| formula | space group | theory | result |
|---|---|---|---|
| LaAlO3 | P-1 | r²SCAN | 2p orbital population per O atom (occupied states) 5.0; occupied O 2p band centre relative to the VBM -1.64 eV |
| D022 HfAl3 | - | r²SCAN | reflectivity (450 nm) 56 %; reflectivity (550 nm) 54 %; reflectivity (633 nm) 48 %; reflectivity (650 nm) 48 % |